| Formula | Space group | Case | Theory | Remark | Substitution energy [eV] |
|---|---|---|---|---|---|
| Sc2H2ClBr3 | P3m1 | Se substituting for Br (site 3 of 3), 1 in 12 | MACE-MPA-0+D3(BJ) (machine-learned potential) | - | 1.5 |
| Ag₂Ga₂SSe₃ | C2, no. 5 | Al-for-Ga substitution, 1 in 8 | optB88-vdW | doubtful: it includes the strain energy of another functional's geometry | -1.1 |
| Ti₂Co₃Al₃ | P4mm, no. 99 | Zn-for-Al substitution (12-fold site), 1 in 12 | r2SCAN+SOC | - | 0.4 |
| Cu3AsS4 | P-43m | Ag substituting for Cu, 1 in 12 | DFT-r2SCAN | - | 0.6 |
| US₂O₉ | P1̄, no. 2 | P-for-O substitution (site 1 of 9), 1 in 18 | MACE-MPA-0 (machine-learned potential) | - | 5.0 |
| LaPt4Pd | P-6m2 | Li substituting for Pd, 1 in 6 | DFT-PBEsol | - | -0.3 |
| Hf₃Zr₄CN₆ | P1, no. 1 | B-for-N substitution (site 1 of 6), 1 in 12 | DFT-HSE06 | - | 1.7 |
| TiCrN₂ | P3̄m1, no. 164 | Co-for-Cr substitution (site 2 of 2), 1 in 12 | DFT-PBEsol | not the ground state | 1.5 |
| HfNb₃O₆ | R3̄, no. 148 | Y-for-Hf substitution, 1 in 4 | r2SCAN+D3(BJ)-ATM | doubtful: the cell isn't fully relaxed | 0.5 |
| In₂AlP₃ | Pm, no. 6 | Zn-for-Al substitution (site 2 of 2), 1 in 4 | DFT-PBEsol | - | 1.3 |
| Ba₂AgGa₃ | Fmmm, no. 69 | K-for-Ba substitution (next to 2 Ag and 10 Ga), 1 in 8 | DFT-r2SCAN | - | 1.4 |
| AuIn₂ | Fm3̄m, no. 225 | Si-for-Au substitution, 1 in 8 | DFT-r2SCAN | doubtful | 1.6 |
| Ti₂SbS | R3m, no. 160 | Ge-for-Sb substitution, 1 in 16 | DFT-HSE06 | - | 0.0 |
| CaRhZn | C2/m | Ag substituting for Zn, 1 in 12 | DFT-PBEsol | doubtful: it relaxed to a cell whose proportions differ from the given one's by over 8% | 0.4 |
| CdZn₆O₇ | Imm2, no. 44 | Al-for-Zn substitution (site 3 of 3), 1 in 12 | optPBE-vdW | doubtful: it includes the strain energy of another functional's geometry | -3.5 |
| body-centered cubic vanadium metal | - | substitutional Na dopant, 1 in 32 | PET-MAD-S 1.6 (machine-learned potential) | - | 3.6 |
| MgCdZn₂O₄ | I4̄, no. 82 | Ga-for-Cd substitution, 1 in 5 | DFT-PBEsol | doubtful | -1.6 |
| Ta₂WCN₂ | P1, no. 1 | O-for-N substitution (site 2 of 2), 1 in 12 | DFT-HSE06 | - | -0.6 |
| Y₄ZnGa₃ | Pmm2, no. 25 | Sn-for-Ga substitution (site 3 of 3), 1 in 12 | DFT-r2SCAN | - | -0.2 |
| YRhBC | P4/nmm, no. 129 | O-for-C substitution, 1 in 8 | DFT-HSE06 | - | -6.1 |
| Cu₂SiSe₃ | Imm2, no. 44 | Sb-for-Se substitution (next to 3 Cu and 1 Si), 1 in 15 | r2SCAN+SOC | doubtful: it includes the strain energy of another functional's geometry | 1.7 |
| Ba2MgUO6 | Fm-3m | H substituting for O, 1 in 18 | DFT-HSE06 | doubtful: it includes the strain energy of another functional's geometry | 4.0 |
| YSc₄InN₆ | P3m1, no. 156 | Zr-for-Sc substitution (site 3 of 4), 1 in 12 | PET-MAD-S 1.6+D3(BJ) (machine-learned potential) | - | -0.1 |
| CdZn₃S₃Se | P3m1, no. 156 | Ga-for-Cd substitution (next to 4 S), 1 in 8 | r2SCAN+D3(BJ)-ATM | - | 1.2 |